DFT results

Crystal; Space group; Functional; Result
Al8PAs5Sb2; R3m; DFT-PBEsol; "elastic constant C13 35.99 GPa; elastic constant C33 133.6 GPa; elastic constant C44 31.88 GPa; Poisson's ratio (Hill average) 0.270; Vickers hardness (empirical estimate) 5.534 GPa; longitudinal speed of sound in a polycrystal 5.579 km/s"
Au₂CuSn; P4/mmm; DFT-PBEsol; "elastic constant C13 117.4 GPa; elastic constant C33 158.2 GPa; elastic constant C44 17.42 GPa; Drude plasma energy (mean over directions) 7.684 eV; Drude plasma energy (in the basal plane) 7.544 eV; Drude plasma energy (along c) 7.958 eV"
W₂IrNi; P4/mmm; DFT-r2SCAN; "elastic constant C13 234.4 GPa; elastic constant C33 442.3 GPa; elastic constant C44 191.1 GPa; Poisson's ratio (Hill average) 0.299; longitudinal speed of sound in a polycrystal 5.279 km/s; transverse speed of sound in a polycrystal 2.827 km/s"
YCoP₂; I4̄m2; DFT-HSE06; "elastic constant C13 99.93 GPa; elastic constant C33 203.1 GPa; elastic constant C44 100.8 GPa; Poisson's ratio (Hill average) 0.253; longitudinal speed of sound in a polycrystal 6.783 km/s; transverse speed of sound in a polycrystal 3.900 km/s"
Al₄SnSiTe₂; I4̄; DFT (LDA); "elastic constant C13 39.09 GPa; elastic constant C33 82.55 GPa; elastic constant C44 36.46 GPa; Poisson's ratio (Hill average) 0.269; longitudinal speed of sound in a polycrystal 4.871 km/s; transverse speed of sound in a polycrystal 2.740 km/s"
Hf₂CN₄; P3̄m1; DFT-PBEsol; "elastic constant C13 115.3 GPa; elastic constant C33 338.7 GPa; elastic constant C44 16.10 GPa; Poisson's ratio (Hill average) 0.412; longitudinal speed of sound in a polycrystal 5.171 km/s; transverse speed of sound in a polycrystal 2.000 km/s"
KIrS₂; P6₃/mmc; DFT-PBEsol; "elastic constant C13 43.59 GPa; elastic constant C33 87.20 GPa; elastic constant C44 32.80 GPa; Poisson's ratio (Hill average) 0.273; longitudinal speed of sound in a polycrystal 4.574 km/s; transverse speed of sound in a polycrystal 2.556 km/s"
SrCaS₂; R3̄m; DFT-r2SCAN; "elastic constant C13 35.72 GPa; elastic constant C33 98.91 GPa; elastic constant C44 45.64 GPa; Poisson's ratio (Hill average) 0.223; longitudinal speed of sound in a polycrystal 5.860 km/s; transverse speed of sound in a polycrystal 3.498 km/s"
TiVC₂; R3m; DFT-PBEsol; "elastic constant C13 169.1 GPa; elastic constant C33 601.7 GPa; elastic constant C44 131.7 GPa; Poisson's ratio (Hill average) 0.264; longitudinal speed of sound in a polycrystal 9.621 km/s; transverse speed of sound in a polycrystal 5.451 km/s"
Sn₃Si₃N₈; R3̄m; DFT-PBEsol; "elastic constant C13 96.23 GPa; elastic constant C33 516.5 GPa; elastic constant C44 124.2 GPa; Poisson's ratio (Hill average) 0.247; Vickers hardness (empirical estimate) 20.79 GPa; longitudinal speed of sound in a polycrystal 8.150 km/s"
SrCaAsI; R3m; DFT-PBEsol; "elastic constant C13 18.52 GPa; elastic constant C33 47.15 GPa; elastic constant C44 18.20 GPa; Poisson's ratio (Hill average) 0.247; longitudinal speed of sound in a polycrystal 3.665 km/s; transverse speed of sound in a polycrystal 2.126 km/s"
ScNaTe2; P-3m1; vdW-DF2; "elastic constant C13 13.72 GPa; elastic constant C33 49.85 GPa; elastic constant C44 14.35 GPa; Poisson's ratio (Hill average) 0.253; longitudinal speed of sound in a polycrystal 3.592 km/s; transverse speed of sound in a polycrystal 2.066 km/s"
ZrZnGa₂; P4/mmm; DFT-HSE06; "elastic constant C13 59.68 GPa; elastic constant C33 219.7 GPa; elastic constant C44 67.97 GPa; Poisson's ratio (Hill average) 0.225; longitudinal speed of sound in a polycrystal 5.290 km/s; transverse speed of sound in a polycrystal 3.152 km/s"
Ge₇Si₃; R3m; DFT-PBEsol; "elastic constant C13 31.57 GPa; elastic constant C33 163.2 GPa; elastic constant C44 48.23 GPa; Poisson's ratio (Hill average) 0.213; Vickers hardness (empirical estimate) 8.139 GPa; longitudinal speed of sound in a polycrystal 5.729 km/s"
LaAg₂GaS₄; I4̄; HSE12s; "elastic constant C13 48.62 GPa; elastic constant C33 71.60 GPa; elastic constant C44 10.32 GPa; Poisson's ratio (Hill average) 0.410; longitudinal speed of sound in a polycrystal 3.798 km/s; transverse speed of sound in a polycrystal 1.480 km/s"
NiIn₂; P4/mmm; DFT-PBEsol; "elastic constant C13 67.29 GPa; elastic constant C33 170.6 GPa; elastic constant C44 33.87 GPa; Poisson's ratio (Hill average) 0.303; longitudinal speed of sound in a polycrystal 4.222 km/s; transverse speed of sound in a polycrystal 2.244 km/s"